At the r2SCAN meta-GGA level, Sc2GeAs (space group No. 166) shows a mean Bader basin volume (Sc) of 11.4 Å³, a mean Bader basin volume (Ge) of 30.8 Å³ and a mean Bader basin volume (As) of 29.2 Å³.

At the r2SCAN meta-GGA level, CaLa4Cu6S10 (space group No. 2) shows a mean Bader basin volume (Ca) of 12.4 Å³, a mean Bader basin volume (La) of 20.6 Å³, a mean Bader basin volume (Cu) of 13.0 Å³ and a mean Bader basin volume (S) of 24.5 Å³.

According to r²SCAN+rVV10, ErMo(CN)8·4H2O (space group P4/nmm) has a mean Bader basin volume (Er) of 12.5 Å³, a mean Bader basin volume (Mo) of 9.9 Å³, a mean Bader basin volume (C) of 10.3 Å³, a mean Bader basin volume (O) of 18.2 Å³, a mean Bader basin volume (N) of 21.1 Å³ and a mean Bader basin volume (H) of 1.9 Å³.

According to r²SCAN+rVV10, C16H38N4O4 (space group No. 2) has a mean Bader basin volume (C) of 7.5 Å³, a mean Bader basin volume (H) of 5.6 Å³, a mean Bader basin volume (O) of 16.0 Å³ and a mean Bader basin volume (N) of 16.7 Å³.

At the r²SCAN+rVV10 level, K2PbHgI4 (space group No. 12) shows a mean Bader basin volume (K) of 22.5 Å³, a mean Bader basin volume (Pb) of 26.9 Å³, a mean Bader basin volume (Hg) of 44.6 Å³ and a mean Bader basin volume (I) of 51.6 Å³.

At the r2SCAN meta-GGA level, CaSc2Au2 (space group P4/mbm) shows a mean Bader basin volume (Ca) of 15.4 Å³, a mean Bader basin volume (Sc) of 13.0 Å³ and a mean Bader basin volume (Au) of 35.2 Å³.

According to r²SCAN+rVV10, C7H8ClNO6 (space group P-1) has a mean Bader basin volume (C) of 9.6 Å³, a mean Bader basin volume (H) of 4.0 Å³, a mean Bader basin volume (O) of 16.2 Å³, a mean Bader basin volume (N) of 11.9 Å³ and a mean Bader basin volume (Cl) of 5.3 Å³.

At the r2SCAN meta-GGA level, SrLa2P2N6 (space group P-1) shows a mean Bader basin volume (Sr) of 16.5 Å³, a mean Bader basin volume (La) of 19.8 Å³, a mean Bader basin volume (P) of 5.6 Å³ and a mean Bader basin volume (N) of 17.1 Å³.

According to r²SCAN+rVV10, Fe(C4H4N8)(SCN)2·2H2O (space group No. 2) has a mean Bader basin volume (Fe) of 7.9 Å³, a mean Bader basin volume (C) of 9.5 Å³, a mean Bader basin volume (O) of 16.3 Å³, a mean Bader basin volume (N) of 12.7 Å³, a mean Bader basin volume (H) of 3.5 Å³ and a mean Bader basin volume (S) of 29.4 Å³.

According to r²SCAN+rVV10, Ho5Sb3 (space group No. 193) has a mean Bader basin volume (Ho) of 20.5 Å³ and a mean Bader basin volume (Sb) of 36.3 Å³.

According to r²SCAN+rVV10, PbLu2Te4 (space group No. 10) has a mean Bader basin volume (Pb) of 26.5 Å³, a mean Bader basin volume (Lu) of 15.9 Å³ and a mean Bader basin volume (Te) of 44.7 Å³.

At the r²SCAN+U level, Mn6O11F (space group No. 5) shows a mean Bader basin volume (Mn) of 6.8 Å³, a mean Bader basin volume (O) of 10.9 Å³ and a mean Bader basin volume (F) of 10.4 Å³.

According to r2SCAN meta-GGA, Y5Co19 (space group No. 166) has a mean Bader basin volume (Y) of 14.4 Å³ and a mean Bader basin volume (Co) of 14.2 Å³.

At the r2SCAN meta-GGA level, Ni6CuGa5 (space group No. 65) shows a mean Bader basin volume (Ni) of 11.9 Å³, a mean Bader basin volume (Cu) of 11.3 Å³ and a mean Bader basin volume (Ga) of 11.7 Å³.

At the r2SCAN meta-GGA level, Y2Ag6Al (space group P-3m1) shows a mean Bader basin volume (Y) of 16.7 Å³, a mean Bader basin volume (Ag) of 22.6 Å³ and a mean Bader basin volume (Al) of 12.6 Å³.

According to r²SCAN+U+rVV10, Mn3VBr8 (space group R-3m) has a mean Bader basin volume (Mn) of 12.1 Å³, a mean Bader basin volume (V) of 12.2 Å³ and a mean Bader basin volume (Br) of 33.8 Å³.